Computed values

[transition-state theory on RPBE//r²SCAN+rVV10] α-cristobalite SiO2(101) terminated by 4.9 non-geminal single silanol groups per nm², reaction O-Sc(C5H5)2* + O3 → O-Sc(C5H5)(C5H5O3)* (oxidant's insertion; following O-H* + ScCp3 → O-Sc(C5H5)2* + CpH; the grafted Sc is bonded to one O and one OH of the surface), 1.63 nm² cell (remark: not checked against measurements; one determinant describes ozone poorly): decadic logarithm of the rate per available site in 1/s, from the gas phase over the barrier, at 1 Torr and 100 °C = -2.3, decadic logarithm of the rate per available site in 1/s, from the gas phase over the barrier, at 1 Torr and 200 °C = -1.6, decadic logarithm of the rate per available site in 1/s, from the gas phase over the barrier, at 1 Torr and 300 °C = -1.1, decadic logarithm of the rate per available site in 1/s, from the gas phase over the barrier, at 1 Torr and 400 °C = -0.8, log k (base 10, s⁻¹) referenced to the adsorbed state, T = 100 °C = 6.5, log k (base 10, s⁻¹) referenced to the adsorbed state, T = 200 °C = 7.7
[transition-state theory on rev-vdW-DF2//r²SCAN+rVV10] hydrogen-terminated germanium (111) with one Ge-H bond per top-layer atom, etch step (*Ge)Si(OH)3 + HF(g) → *GeH + SiF(OH)3(g) (HF breaking the last Si-Ge back bond), 1.25 nm² cell (remark: r2SCAN+rVV10 missed its lab check on barriers): log base 10 of the number of barrier crossings per second per open site from the gas at 25 °C and 1 Torr = -13.9, log base 10 of the number of barrier crossings per second per open site from the gas at 250 °C and 1 Torr = -7.2, log base 10 of the number of barrier crossings per second per open site from the gas at 600 °C and 1 Torr = -3.5, decadic logarithm of the barrier-crossing rate constant in s⁻¹ from the adsorbed state at 25 °C = -10.9, decadic logarithm of the barrier-crossing rate constant in s⁻¹ from the adsorbed state at 250 °C = -1.0, decadic logarithm of the barrier-crossing rate constant in s⁻¹ from the adsorbed state at 600 °C = 4.2
[transition-state theory on HSE06-D3(BJ)//r²SCAN+rVV10] hydroxylated anatase TiO2(001), with 4.7 terminal OH per nm², reaction O-Ti(NMe2)3* + O3 → O-Ti(NMe2)2(NMeCH2-OOOH)* (oxidant's insertion; following O-H* + Ti(NMe2)4 → O-Ti(NMe2)3* + HNMe2; the grafted Ti is bonded to one O of the surface), 1.28 nm² cell (remark: not checked against measurements; one determinant describes ozone poorly; the starting surface has a lower form): decadic logarithm of the rate per available site in 1/s, from the gas phase over the barrier, at 1 Torr and 300 °C = 4.5, decadic logarithm of the rate per available site in 1/s, from the gas phase over the barrier, at 1 Torr and 400 °C = 4.0
[transition-state theory on r²SCAN+rVV10] OH/H-terminated Si(100)-(2×1), one OH and one H per dimer, with the OH groups all on one side of the row, etch step (*Si)2(*SiH)Si(OH) + HBr(g) → (*Si)2(*SiH)SiBr + H2O(g) (HBr replacing OH), 1.18 nm² cell (remark: this method missed its lab check on barriers; a higher saddle may lie on the way; the saddle covers only a later part of the step; the surface is metastable, as it has a lower form): log10 of the rate in s⁻¹ at which a free site reacts over the barrier with the gas at 1 Torr, 25 °C = -0.1, log10 of the rate in s⁻¹ at which a free site reacts over the barrier with the gas at 1 Torr, 250 °C = 0.6, log10 of the rate in s⁻¹ at which a free site reacts over the barrier with the gas at 1 Torr, 600 °C = 1.1, common logarithm of the elementary-step rate constant in s⁻¹ at 25 °C, referenced to the adsorbed state = 2.8, common logarithm of the elementary-step rate constant in s⁻¹ at 250 °C, referenced to the adsorbed state = 7.1, common logarithm of the elementary-step rate constant in s⁻¹ at 600 °C, referenced to the adsorbed state = 9.3
[transition-state theory on ωB97M-V//r²SCAN+rVV10] H-passivated GaP(001) with a 2×2 reconstruction, reaction Ga(CH3)3(g) + H* → Ga(CH3)2* + CH4(g) (exchange with a surface group; the molecule's C atom bonds to the surface group's H atom, and the rest of the molecule stays on the surface) at a surface P atom, one H on each dimer, 1.18 nm² cell (remark: not checked against measurements): decadic logarithm of the rate per available site in 1/s, from the gas phase over the barrier, at 1 Torr and 400 °C = -2.8, decadic logarithm of the rate per available site in 1/s, from the gas phase over the barrier, at 1 Torr and 550 °C = -2.3, decadic logarithm of the rate per available site in 1/s, from the gas phase over the barrier, at 1 Torr and 700 °C = -1.9, log k (base 10, s⁻¹) referenced to the adsorbed state, T = 400 °C = 3.6, log k (base 10, s⁻¹) referenced to the adsorbed state, T = 550 °C = 5.2, log k (base 10, s⁻¹) referenced to the adsorbed state, T = 700 °C = 6.3
[transition-state theory on RPBE//r²SCAN+rVV10] Si0.5Ge0.5(100): OH on each dimer Si, H on each dimer Ge, on alternate sides of the row, etch step (*GeH)(*Si)2Si(OH) + HF(g) → (*Si)2SiF(OH) + *GeH2 (HF breaking the Si-Ge dimer bond), at a site where one Si atom starts bonded to O at 1.66, Si at 2.35, Si at 2.37, Ge at 2.47 Å, 1.22 nm² cell (remark: r2SCAN+rVV10 missed its lab check on barriers; one random arrangement of the alloy): log10 of the rate in s⁻¹ at which a free site reacts over the barrier with the gas at 1 Torr, 250 °C = -8.8, log10 of the rate in s⁻¹ at which a free site reacts over the barrier with the gas at 1 Torr, 600 °C = -4.0, common logarithm of the elementary-step rate constant in s⁻¹ at 25 °C, referenced to the adsorbed state = -12.3, common logarithm of the elementary-step rate constant in s⁻¹ at 250 °C, referenced to the adsorbed state = -1.5
[transition-state theory on HSE06-D3(BJ)//r²SCAN+rVV10] amorphous Si3N4 with 4.3 NH2 and 4.3 NH per nm², reaction NH2* + H2O2 → OOH* + NH3 (surface group's replacement), 1.16 nm² cell (remark: not checked against measurements; its edge-sharing tetrahedra may be unusually reactive; one patch of a glass that a learned potential made): decadic logarithm of the rate of passage over the barrier (s⁻¹ per empty site) starting from gas at 1 Torr and 200 °C = -3.5, decadic logarithm of the rate of passage over the barrier (s⁻¹ per empty site) starting from gas at 1 Torr and 300 °C = -2.8, decadic logarithm of the rate of passage over the barrier (s⁻¹ per empty site) starting from gas at 1 Torr and 400 °C = -2.4, decadic logarithm of the unimolecular rate constant (s⁻¹) for reaction of the adsorbed complex at 100 °C = -5.1, decadic logarithm of the unimolecular rate constant (s⁻¹) for reaction of the adsorbed complex at 200 °C = -1.5, decadic logarithm of the unimolecular rate constant (s⁻¹) for reaction of the adsorbed complex at 300 °C = 0.8